DFT results

[r2SCAN] monoclinic Ba5Au2 (C2/c): gold electric field gradient (Vzz) = 16.8 ×10²¹ V/m², asymmetry parameter of the electric field gradient at Au = 0.68, magnitude of e²qQ/h at the Au site = 223 MHz, max. NQR freq. (Au) = 120 MHz
[r2SCAN] Ag8Au2Zn (C2/m): gold electric field gradient (Vzz) = -1.95 ×10²¹ V/m², asymmetry parameter of the electric field gradient at Au = 0.89, magnitude of e²qQ/h at the Au site = 25.8 MHz, max. NQR freq. (Au) = 14.5 MHz
[r2SCAN] monoclinic Ca2PtGe (P21/m): platinum electric field gradient (Vzz) = -46.1 ×10²¹ V/m², asymmetry parameter of the electric field gradient at Pt = 0.11, asymmetry parameter of the electric field gradient at Ge = 0.80
[r2SCAN] YIr2Ge2 (I4/mmm): iridium electric field gradient (Vzz) = -3.90 ×10²¹ V/m², asymmetry parameter of the electric field gradient at Ir = 0.00, magnitude of e²qQ/h at the Ir site = 77.0 MHz, max. NQR freq. (Ir) = 38.5 MHz